Crystal & Space group & Functional & Formation energy [eV/atom] \\
\hline
IrYO$_4$ & P2$_1$/c, no. 14 & r²SCAN & -2.11 \\